Calculated properties

DFT-PBEsol run on AlIn3Se4 in Pm-3m finished: E_form = -0.4 eV/atom
HSE06+D3 run on Ar in P6₃/mmc, hexagonal, under 3 GPa finished: volume = 29 Å3/atom
PET-OMat-S (machine-learned potential) run on CNbSiTi in P6̄m2, hexagonal (remark: without LO-TO splitting) finished: highest Γ-point phonon frequency = 623 1/cm
DFT-r2SCAN run on KAgZn3S4 in Cm finished: volume = 22 Å3/atom
DFT-PBEsol run on Cu₄InMn in F4̄3m, cubic, +3% strain applied along the [110] axis finished: volume = 14 Å3/atom
r²SCANh run on BaSrSbF in P4/nmm, on the lattice of BaSrBiF finished: theoretical bandgap = 1.7 eV
MS0 run on CrHfTi₂ in Immm, orthorhombic finished: density of states within about 0.2 eV of the Fermi energy = 1.025 states/eV per atom, mean Fermi speed = 2.959 10⁵ m/s
DFT-r2SCAN run on HgS₂SeZn₂ in Imm2, orthorhombic finished: E_form = -0.7 eV/atom
r²SCAN+D3(BJ) run on NiPtSe₄ in P2/m, monoclinic, lattice fixed to that of PtNiS₄ finished: lowest zone-center optical phonon frequency (negative if imaginary) = 110.0 1/cm
DFT-r2SCAN run on Pt₂W in I4/mmm, tetragonal finished: density of states within about 0.2 eV of the Fermi energy = 0.492 states/eV per atom, mean Fermi speed = 2.591 10⁵ m/s
DFT (LDA) run on Ca₃SnTe₄ in I4̄2m, tetragonal finished: theoretical bandgap = 1.0 eV
PET-OMAD-S (machine-learned potential) run on Ge₂PtS₂Te in P3m1, trigonal finished: compression modulus = 81 GPa
PET-OMAD-S (machine-learned potential) run on BeMgP₄Pb₂ in I4̄, tetragonal finished: Voigt–Reuss–Hill shear modulus = 27.13 GPa, E_VRH = 70.61 GPa, elastic constant C11 = 78.94 GPa, elastic constant C12 = 47.82 GPa, elastic constant C13 = 47.34 GPa, elastic constant C33 = 91.60 GPa
DFT-PBEsol run on Cl₄HgPbTl₂ in C2/m, monoclinic finished: volume = 29 Å3/atom
PBEsol+DMFT run on AgAsPd₂ in Fm3̄m, cubic finished: maximum dynamically screened moment of a d shell in the paramagnetic state = 0.016 Bohr magnetons, largest instantaneous d-electron local moment = 0.703 Bohr magnetons, m*/m_band = 1.030
DFT-PBEsol run on CrGe₄V₃Zr₄ in C2/m, monoclinic, under 10 GPa (remark: without LO-TO splitting) finished: highest Γ-point phonon frequency = 342 1/cm
r²SCAN+rVV10 run on W2Mo3C5 in P-6m2 finished: E_form = -0.2 eV/atom
CHGNet 0.3.0 (machine-learned potential) run on MoS₃ in Imma, orthorhombic, under biaxial strain of +1% in the (001) plane (remark: without LO-TO splitting) finished: highest Γ-point phonon frequency = 475 1/cm
DFT-HSE06 run on AlPdYZn₂ in Imm2, orthorhombic finished: θD from elastic constants = 254.4 K
PBEsol+DMFT run on AlInTiY in P4mm, tetragonal, lattice fixed to that of YScInAl finished: maximum dynamically screened moment of a d shell in the paramagnetic state = 0.738 Bohr magnetons, largest instantaneous d-electron local moment = 1.787 Bohr magnetons, m*/m_band = 1.614
DFT-PBEsol run on LaMg₂Zn₂ in C2/m, monoclinic finished: E_form = -0.2 eV/atom
DFT-PBEsol run on AlB3N4 in P-43m, at 8 GPa finished: volume = 7 Å3/atom
DFT (LDA) run on O₁₈Se₅Te₃ in R3, rhombohedral (remark: doubtful: it includes the strain energy of another functional's geometry) finished: ΔH_mix relative to Te₄O₉ (R3̄) and Se₄O₉ (R3̄) = 38.25 meV/atom
MACE-MPA-0 (machine-learned potential) run on ZrNb2Mo in Cmmm finished: volume = 19 Å3/atom